DFT results

a-SiO₂ with a surface OH coverage of 4.1 per nm², reaction [C2H3O2]* + TiCl4 → Cl* + [C2H3O2]TiCl3 at a full inhibitor layer of acetic acid (bound by AcOH + OH* → C2H3O2* + H2O; 3.4 per nm²), 10 Pa gas pressure, 1.45 nm² cell by transition-state theory on r²SCAN+rVV10 (remark: not checked against measurements; an unconfirmed saddle; one patch of a glass that a learned potential made; the slab has a lower form; with estimated vibrations) -> log10 A (s⁻¹), reaction from the adsorbed state, 250 °C 13.1, log10(k/s⁻¹) from the adsorbed state at 250 °C -0.2